DFT results

1. CC(O)CHC(CF)O* → CC(O)CHC(C)O* + F*, Al/Cu-terminated η2-CuAl(001), axes b < c < a: harmonic transition-state theory on RPBE//rev-vdW-DF2 (remark: the surface itself rearranges) log10 of the forward rate coefficient in s⁻¹ at 200 °C 12.7, log10 of the forward rate coefficient in s⁻¹ at 300 °C 12.9, log10 of the forward rate coefficient in s⁻¹ at 400 °C 13.0, log10 of the reverse rate constant in s⁻¹ at 300 °C, per site at unit coverages -6.2
2. bilayer of GaSe-type GaInS2 (S-In-Ga-S from the bottom) on ZrS2 midway between AbC AbbA and AbC BccB stacking, sites labeled bottom to top, uppercase for anions and lowercase for cations, strained to the same lattice parameter: HSE06-D3(BJ) on r²SCAN+rVV10 geometries (remark: not checked against measurements) electrostatic potential difference (vacuum above minus vacuum below) 442.2 mV
3. Ge-topped Si(001)-2×1 surface, otherwise H-passivated, band of the antisymmetric Ge-Si stretch of SiH2 bonded to two Ge (one mode per cell) at the reacting site before the step SiH2* → Si* + H2(g) (bridging the two atoms of one dimer (Ge and Ge)), lateral cell size 2.4 nm²: r²SCAN+rVV10 (remark: not checked against measurements; less sure, as it couples to atoms that were held) infrared band strength per cell for out-of-plane polarisation 0.0 km/mol
4. the reaction cyclo[C(CH2CH3)(SiI)CHCHCHCH]* → cyclo[C(CH2CH3)(Si)CHCHCHCH]* + I* on Ni/Si-terminated NiSi(010) (axes b < a < c): rev-vdW-DF2 (remark: this method missed its lab check; the saddle has no imaginary mode on a rigid slab) activation energy (Ea) relative to the adsorbed reactant state 0.00 eV
5. bcc Mo(110) / one sheet of h-BN / bcc Mo(110) junction, layers listed bottom up, coincidence at 7:9:7 surface cells, strain ≤ 1.3%, successive twists 6° then 6° between close-packed directions, zigzag direction for the 2D sheet: vdW-DF-cx (remark: the same calculation in r2SCAN missed its lab check; an idealized interface; a layer is distorted or partly rebuilt) work of adhesion (between the lower Mo and the h-BN) 1.38 J/m²
6. α-AlF3, (11-20) surface, reaction AlI2* + F* → Al vacancy + AlFI2(g) at a top Al atom (originally bonded to 5 F), lateral cell area of 1.39 nm²: RPBE//r²SCAN+rVV10 (remark: not checked against measurements; a state may be metastable) etch product desorption energy 0.97 eV
7. aqueous Si-N bond cleavage of SiF2-NH within the ring cluster SiF2NH(SiH2NH)3 (silicon nitride model) by F⁻, microsolvated by 3 extra waters, 1 mol/L etchant, associative route: ωB97M-V/SMD//B3LYP-D4 (remark: this method missed its lab check; ωB97M-V's Si-N barriers are far below those from measured etch rates) Gibbs free energy barrier at 25 °C (largest rise from the reactants or any preceding minimum, including off-path minima) 64.3 kJ mol⁻¹, common logarithm of the transition-state theory (TST) rate per bond per second in 1 molar etchant at 25 °C 1.5, common logarithm of the per-bond second-order rate constant k2 in L mol⁻¹ s⁻¹ (Eyring theory, 25 °C, infinite dilution) 3.7
8. aqueous Ti(OH)3-OTi(OH)3 + F⁻ reaction (Ti–O cleavage, TiO2 cluster model), no additional explicit waters, 1 M etchant, path with the incoming group binding the metal first: r²SCAN-D4/SMD//B3LYP-D4 (remark: this method missed its lab check; the metal has fewer neighbors than in many solids, so may react far more easily than its film; the metal may hold too few waters; with so few waters the barrier may be far off; ωB97M-V's barriers on metals are below measured ones; forms with a further bridge, which can be much lower, were left out) Gibbs free energy barrier at 25 °C (largest rise from the reactants or any preceding minimum) 46.5 kJ mol⁻¹, common logarithm of the transition-state theory (TST) rate per bond per second in 1 molar etchant at 25 °C 4.6
9. otherwise H-covered Si(001)-2×1, reaction Ge2H5* + H* → GeH2* + GeH4(g) (elimination from an adsorbed fragment; the group's GeH3 leaves with the other site's H, and its Ge atom bonds to that site) at the two atoms of one dimer (Ge-Ge2H5 and Ge-H), 2.36 nm² cell: r²SCAN+rVV10 (remark: its k-points omit Γ, so the gap may be too wide) energy of the slab's highest occupied state with respect to vacuum prior to reaction -5.35 eV, lowest unoccupied eigenvalue of the slab prior to the step (E_vac = 0) -3.36 eV
10. orthorhombic (Pca2_1) Hf0.5Zr0.5O2(001) ferroelectric capacitor with Ti-terminated TiN(111) electrodes at zero bias, 8 cation planes thick, ordered alloy, rock-salt TiN strained to fit the film, abrupt single-domain model, polarization counted from cubic fluorite, with Hf in place of all the outermost cations at its top interface: spin-polarized r²SCAN+rVV10 on geometries relaxed without spin (remark: not checked against measurements) energy difference between polarization states (up minus down) 0.14 J/m^2
11. cubic gallium monophosphide, Si atom occupying a P lattice site, M_tot = 1 μ_B at q = 0, M_tot = 0 μ_B at q = -1: HISS (remark: such values missed their lab check) effective phonon energy at charge 0, 0/-1 configuration coordinate 21 meV, reorganisation energy λ for q = -1, starting at the q = 0 equilibrium geometry 0.30 eV, Huang–Rhys factor S for relaxation in charge state -1 from the geometry of charge state 0 9.7, effective phonon energy at charge -1, 0/-1 configuration coordinate 30 meV, luminescence band width at 0 K for capture of an electron by the defect with charge 0 0.24 eV
12. amorphous In-Ga-Zn-O (In:Ga:Zn = 1:4:1), In atom (bonded to 5 O; to 6 O without the defect; 2.36 Å from the defect) at an O vacancy (charge +2; the missing O was bonded to 1 In, 2 Ga and 1 Zn; nearest metals In at 2.4 Å, Ga at 2.5 Å, Zn at 2.7 Å, Ga at 2.8 Å and Zn at 3.2 Å): LAK on r²SCAN geometries (remark: such values missed their lab check, which had only other elements; a learned potential made the glass; includes a lasting rearrangement of the glass) C_Q(¹¹⁵In) -362 MHz
13. orthorhombic titanium monosilicide (TiSi) in Pnma, vacancy-mediated migration of Rh, replacing titanium, paired with a titanium vacancy, with b < c < a: DFT (r2SCAN) (remark: this method missed its lab check) activation energy of diffusion at a fixed vacancy concentration 2.78 eV
14. non-centrosymmetric orthorhombic Pca21 ZrO2 with S on 1.56% of the anion positions, zero external stress, Zr32O63S periodic cell, one domain, index 1 for the long axis and 3 for the polar axis, pointing along P relative to fluorite: hybrid DFT (HSE06) (remark: not checked against measurements) piezoelectric stress coefficient e33 -1.54 C m⁻², piezoelectric stress coefficient e31 -2.03 C m⁻², piezoelectric stress coefficient e32 -1.87 C m⁻², piezoelectric stress coefficient e15 -0.34 C m⁻², piezoelectric stress coefficient e24 0.66 C m⁻²
15. orthorhombic titanium disilicide (TiSi2) in Cmcm, Mn atom occupying a Si lattice site, lowest-energy inequivalent site: DFT (r2SCAN) (remark: not checked against measurements) solution energy of Mn relative to bulk Mn and bulk Si 0.32 eV
16. non-crystalline In-Zn oxide of metal composition In:Zn = 1:2, In atom (bonded to 6 O at 2.06 to 2.61 Å), defect-free quenched configuration #6: DFT (r2SCAN) (remark: such values missed their lab check, which had only other elements; a learned potential made the glass) C_Q(¹¹⁵In) -226 MHz, quadrupolar asymmetry parameter ηQ 0.23
17. Co(0001) (clean surface), ordered monolayer of the alcohol C18H38O (R-OH → RO* + ½ H2, R = octadecyl), Γ = 3.81 molecules nm⁻², 1/cell: r²SCAN+rVV10 on rev-vdW-DF2 geometries (remark: this kind of calculation missed its lab check; such changes were mostly too negative) Φ_coated − Φ_uncoated -1.89 eV
18. H-Ge(111) surface with each top Ge atom singly terminated, etch step (*Ge)3GeH + N2O(g) → (*Ge)2GeH-O-*Ge + N2(g) (N2O inserting O into the Ge-Ge back bond), periodic slab with a lateral area of 1.25 nm²: HSE06-D3(BJ)//r²SCAN+rVV10 (remark: r2SCAN+rVV10 missed its lab check on barriers; a lower path may exist) barrier height ΔE‡ above the adsorbed pre-reaction complex 2.48 eV, energy of the transition state with respect to the infinitely separated reactants 2.32 eV, reverse barrier from the adsorbed products 4.55 eV, overall activation energy (maximum energy rise from any state to any later state, desorption included) 2.48 eV
19. reaction tmm* → CH2C(CH)CH2* + H* on Hf/N-terminated HfN(100), tmm: trimethylenemethane: RPBE//rev-vdW-DF2 (remark: not checked against measurements) reaction energy for separately adsorbed reactants and products 0.84 eV
20. W in Im-3m, Al-O pair (Al on W's site and interstitial O), 108-site supercell, 4.78 Å apart, sharing 1 host neighbour, O beside 4 W: RPBE on rescaled r²SCAN geometries (remark: not checked against measurements; the interaction reaches far, so further shells and periodic images may matter) binding energy Eb (positive values indicate an attractive interaction) 0.192 eV
21. Hf0.5Zr0.5O2(001) thin-film capacitor (polar Pca2_1 phase) with HfN(001) electrodes at zero bias (short circuit), 8 cation planes thick, ordered alloy, rock-salt HfN strained to fit the film, abrupt single-domain model, polarization counted from cubic fluorite, at the interface that the polarization points away from: r²SCAN+rVV10 (remark: not checked against measurements; the film became distorted at an interface; the film reconstructed here) Hf(film)–N(electrode) contacts per unit interface area 3.8 per nm², shortest contact distance between film Hf and electrode N atoms 2.65 Å, mean contact distance d(Hf_film–N_electrode) 2.71 Å, Zr(film)–Hf(electrode) contacts per unit interface area 11.4 per nm², shortest contact distance between film Zr and electrode Hf atoms 3.20 Å, mean contact distance d(Zr_film–Hf_electrode) 3.44 Å
22. tetragonal strontium titanium oxide, Os atom occupying a Ti lattice site, charge +4, atom: Ti with 6 O at 1.92 to 2.01 Å, 5.5 Å from the defect: DFT (r2SCAN) net Bader charge on Ti in the ground state 2.31 e, change in Ti Bader charge relative to the perfect crystal 0.02 e
23. isolated slab with 6 metal-atom layers built from bulk antipolar Pbca HfO2 in the (001) orientation, indexed to 10.0 Å × 5.2 Å × 5.0 Å, uncovered surfaces, 1 Si for Hf per 52 Å² of cell area, dopants in the subsurface cation layer: r²SCAN+rVV10 (remark: not checked against measurements; includes a lasting rearrangement of the host; the k-mesh can miss a band edge) depth of the valence band maximum below the vacuum level of the face near the dopants 6.75 eV, E_vac − E_VBM at the far surface 7.09 eV, depth of the conduction band minimum below the vacuum level of the face near the dopants 2.71 eV, electron affinity χ on the far side of the film 3.05 eV, theoretical energy gap (counting any surface states) 4.04 eV
24. amorphous In-Ga-Zn oxide (In:Ga:Zn = 2:3:1), Ga atom (neighbours O at 1.88, 1.95, 1.97 and 2.03 Å; H at 1.58 Å; nearest metal Ga at 2.99 Å; 1.58 Å from the defect) at an O vacancy holding two H (charge 0; as two H on metals; the missing O was bonded to 1 In, 2 Ga and 1 Zn; nearest metals Ga at 2.0 Å, Ga at 2.2 Å, In at 2.3 Å, Zn at 2.8 Å and Ga at 3.4 Å): DFT (r2SCAN) (remark: not checked against measurements; a learned potential made the glass; with the core hole its sign may differ) Ga 1s binding energy shift in the initial-state approximation, relative to the Ga mean in the pristine film -0.22 eV, defect-induced initial-state shift in the Ga 1s binding energy of the same atom -0.46 eV
25. zinc-blende ZnSe, Pb atom occupying a Zn lattice site, lowest-energy configuration for each charge state: DD-r²SCAN (remark: not checked against measurements) charge-state transition level (+/0) referenced to the VBM 1.04 eV, pressure coefficient of ε(+1/0) − EV 13 meV/GPa, ∂(E_CBM − ε(+1/0))/∂P 57 meV/GPa
26. O interstitial at the Al-terminated θ-CuAl2(001)–Ta-terminated WC-type TaN(0001) coincidence interphase boundary, preferred site, area per solute 1.08 nm², surface cell ratio 3:15, relative rotation 15°, residual TaN strain 0.1% / -3.7%: DFT (r2SCAN) (remark: an idealized interface, with no sites tried inside the TaN) minimum O-Al distance from the solute 1.80 Å, Voronoi volume of the O solute 13.0 Å³
27. fluorinated monoclinic ZrO2(001) with a bridging-F coverage of 7.5 nm⁻², recoil ejection of O from the surface, O bonded to 3 Zr atoms of the slab and 1.75 Å lower than the highest atom, initial velocity along the outward normal, 1.07 nm² supercell, T = 0 K: DFT (r2SCAN) (remark: not checked against measurements) neutral O removal energy at frozen geometry 9.64 eV
28. AlN(10-10), with one OH on each top Al and one H on each top N, reaction O-H* + Si2Cl6 → O-Si(SiCl3)Cl2* + HCl (first ligand exchange; SiCl3 = trichlorosilyl), 0.93 nm² cell: rev-vdW-DF2//r²SCAN+rVV10 (remark: r2SCAN+rVV10 missed its lab check on barriers; a barrierless path may exist; a lower path may exist) ΔE‡ (from the adsorbed state) 0.37 eV, ETS − E(separated reactants) -0.15 eV, reverse activation energy from an intermediate 1.00 eV, overall activation energy, largest rise from any state to a later one, with desorption included 0.45 eV
29. interstitial H near the interface of amorphous Al2O3 on SnO(001), 5.3 Å into SnO from interface 2, bonded to 1 O in charge state +1 and to 2 Sn in charge state -1: HSE06+D3(BJ) (remark: one site in one model; a metastable level; this method missed its lab check; includes rebonding) mass-weighted displacement ΔQ between charge states 0 and -1 7.0 amu^½ Å
30. 2H-MoTe2 (P63/mmc) with Br on 6.25% of the Te sites (1.6×10²¹ cm⁻³), bulk layered crystal, periodic array of neutral dopants, at the undoped r2SCAN+rVV10 lattice, site symmetry m, no spin-orbit coupling: r²SCAN on r²SCAN+rVV10 geometries (remark: not checked against measurements; another form is close in energy, and other methods may prefer it; its carriers are neither clearly free nor bound) E_K − Ec in the undoped host 0.139 eV, Ev − Ev,K (undoped host) 0.071 eV, doping-induced change in the K valence valley depth beneath the valence band top -0.054 eV
31. fluorinated anatase TiO2 (001) with terminal F at 4.7 atoms per nm², etch step HBr(g) → Br (on 1 Ti) + H (on 1 O), with the surface's Ti-F formed (HBr splitting its H-Br bond, starting over Ti and O), lateral cell area of 1.28 nm²: HSE06-D3(BJ)//r²SCAN+rVV10 (remark: not checked against measurements; a higher saddle may lie on the way; the saddle covers only a later part of the step) barrier height measured from the adsorbed state 0.38 eV, ETS − E_separated reactants 0.01 eV, overall barrier (largest rise from any state to a later one) 0.38 eV
32. hydroxylated (101) face of α-cristobalite SiO2 with 4.9 OH nm⁻² present as single silanols, band of the symmetric N-H stretch of NH2 bonded to N and Ru (one mode per cell) at the reacting site after the step O-Ru(EtCp)* + N2H4 → O-Ru(NHNH2)* + EtCpH (earlier: Ru(EtCp)(dmpd) binds at O-H and loses dmpd as Hdmpd; dmpd = 2,4-dimethylpentadienyl), lateral cell size 1.6 nm²: r²SCAN+rVV10 (remark: not checked against measurements; the product may have lower forms) infrared band strength per cell for out-of-plane polarisation 0.7 km/mol